We ran PBEsol with the coupling to phonons on Zr4IrCu in I422 and found that its γ is 31.73 mJ/(mol K²).
When MoTiHfB2 in Amm2 is calculated with DFT (r2SCAN), the total magnetic moment per atom is 0.00 Bohr magnetons per atom.
When bismuth telluride (Bi2Te3) in R-3m is calculated with DFT (PBE), the density is 7.20 g/cm3, the signed distance to the hull of all other phases (positive above) is -61 meV atom⁻¹ and the cohesive energy per atom is 2.70 eV/atom. In the lab, it shows a density of 7.85 g/cm³ (rhombohedral) and a cohesive energy of 2.34 eV per atom (heats of formation).
We ran DFT (r2SCAN) on HgMgLi in I4mm and found that its total magnetic moment per atom is 0.00 Bohr magnetons per atom.
When LaCsGeTe4 in P21 is calculated with DFT (r2SCAN), the calculated direct band gap is 1.09 eV.
When Sn3Sr2Li in Cmcm is calculated with r²SCAN+rVV10, the total magnetic moment per atom is 0.00 Bohr magnetons per atom.
When Pd2SrGe2 in I4/mmm is calculated with r²SCAN+rVV10, the density is 7.55 g/cm3, the signed distance to the hull of all other phases (positive above) is -33 meV atom⁻¹, the cohesive energy per atom is 4.53 eV/atom and the total DOS at the Fermi energy is 0.53 per eV per atom.
We ran DFT (r2SCAN) on Tc2Zr3Ge3 in Cmcm and found that its cell volume per atom is 17.9 Å^3/atom.
We ran DFT (r2SCAN) on Li4Na2Br3Cl3 in P1 and found that its total magnetic moment per atom is 0.00 Bohr magnetons per atom.
We ran hybrid DFT (HSE06) on HgB4N4 in P-6m2 and found that its calculated direct band gap is 4.93 eV.
When SrOBr2 in R3m is calculated with DFT (r2SCAN), the total magnetic moment per atom is 0.00 Bohr magnetons per atom.
We ran DFT (r2SCAN) on ScCd2In3 in P-3m1 and found that its density is 7.57 g/cm3, its signed distance to the hull of all other phases (positive above) is 28 meV atom⁻¹, its cohesive energy per atom is 2.47 eV/atom and its total DOS at the Fermi energy is 0.34 per eV per atom.
When sodium hexafluoroplatinate (Na2PtF6) in P321 is calculated with hybrid DFT (HSE06), the calculated band gap is 5.03 eV.
We ran r²SCAN+rVV10 on BiSb in Fm-3m and found that its total magnetic moment per atom is 0.00 Bohr magnetons per atom.
When HgMgNa2Sb2 in P-4m2 is calculated with DFT (r2SCAN), the total magnetic moment per atom is 0.00 Bohr magnetons per atom.
We ran DFT (r2SCAN) on BaSrBe2Si2 in P-3m1 and found that its formation energy from the elements is -0.28 eV/atom.
When Ti2Si in I4/mcm is calculated with phonons alone in r²SCAN, at 300 K, the electron mean free path λ at room temperature (r2SCAN) is 9.0 nm.
When ReBiRb2O6 in R3m is calculated with DFT (r2SCAN), the cell volume per atom is 20.6 Å^3/atom.
We ran a calculation of effective masses (r²SCAN on HSE06's structure, without spin-orbit coupling) on Cd2Na4As2O in I4/mmm and found that its m_h* along the lightest direction is 0.35 mₑ, its largest principal effective mass of holes is 10.33 mₑ, its energy separation between the highest and second-highest valence bands at the VBM k-point is 0.00 eV, its minimum interband spacing to the next-higher band over near-edge electron states is 0.76 eV, its smallest energy separation to the next band among states near the valence band maximum is 0.00 eV and its average effective mass of the heavier carrier (r2SCAN) is 0.52 mₑ.
We ran r²SCAN+rVV10 on magnesium indium telluride (MgIn2Te4) in Pmn21 and found that its density is 5.16 g/cm3 and its cohesive energy per atom is 3.05 eV/atom. In the lab, MgIn2Te4 (β-Cu2HgI4 type, I-42m) shows a density of 5.39 g/cm³.
When Ti2ScNaO6 in P21/m is calculated with DFT (r2SCAN), the total magnetic moment per atom is 0.00 Bohr magnetons per atom.
When InSCl in P21/m (temperature: 300, bands: hse06, carriers: electrons, doping: 19) is calculated with strained cells' stresses (r²SCAN+rVV10), the P-wave modulus M as provided to AMSET is 44 GPa.
When tetragonal CsN3 in I4/mcm is calculated with DFT (r2SCAN) (remark: without LO-TO splitting), the highest optical phonon frequency at Γ is 2090 cm-1. Experimentally, CsN3 (I4/mcm) has a highest zone-centre phonon of 2022 cm⁻¹ (azide antisymmetric stretch (nu3), infrared active).
When α-Zn2BaP2 (temperature: 300) is calculated with r²SCAN+rVV10, the phonon thermal conductivity κ_ph in the direction where it is highest, from the Boltzmann equation with r2SCAN at room temperature is 4.71 W/(m·K), the mean κ_lat at room temperature with no phonon–isotope scattering (r2SCAN phonon BTE) is 3.67 W/(m·K), the r2SCAN BTE 4ph share of heat-carrying phonon scattering at room temperature is 5 % and the Λ_50 at room temperature (phonon BTE, r2SCAN) is 51.0 nm.